Simulation summary

| formula | space group | system | method | remark | ω$_{max}$(Γ) [cm-1] |
|---|---|---|---|---|---|
| scandium calcium bismuth oxide ScCa$_2$BiO$_6$ | #146 | - | DFT (PBEsol) | without LO-TO splitting | 653 |
| L11 PtCu | - | at 3 GPa | rev-vdW-DF2 | without LO-TO splitting | 238 |